Computed values

| Crystal | Symmetry | Case | Theory | Work function Φ [eV] |
|---|---|---|---|---|
| Ti5In4Ga | P4/mmm | (101) surface, 11.6 Å film | HSE | 3.54 |